First-principles data

compound	space group	functional	shear modulus [GPa]	Young's modulus [GPa]
MoIr2Pt6	P-31m	r2SCAN	112	299
Hf$_{11}$ZrNi$_{12}$	No. 44	r2SCAN	35	98
Fe$_{2}$Cr$_{4}$O$_{15}$	No. 1	r2SCAN+U+rVV10	20	47
wurtzite-kesterite Ag$_{2}$ZnSnS$_{4}$	-	r2SCAN+rVV10	16	45
Pt3Cd7	Imm2	r2SCAN	32	85
Ba$_{3}$In$_{2}$Te$_{4}$	No. 164	r2SCAN+rVV10	18	45
Sr$_{6}$Cr$_{2}$Ge$_{3}$MoO$_{18}$	No. 164	r2SCAN	118	290
perovskite CaRhO3	Pnma	r2SCAN	76	201
BeB$_{12}$N$_{2}$	No. 166	r2SCAN+rVV10	216	502
Ba$_{3}$AcAl$_{8}$	No. 51	r2SCAN	30	73
TiCo$_{7}$Ga$_{16}$	No. 139	r2SCAN	58	149
Nb$_{2}$Ni$_{5}$Pd	No. 11	r2SCAN	78	211